Calculated properties

PBEsol gives Ir on Ge's site in zinc-blende GeSi (F-43m) (ordered model, neutral, 1 unpaired electron) (remark: from a small supercell, whose images affect the defect strongly) an on-site IFC of Ir (softest axis) of 17.8 eV/Å², an intermediate principal on-site spring constant k_mid of iridium of 17.8 eV/Å² and an Ir self-force constant along the stiffest principal axis of 20.1 eV/Å².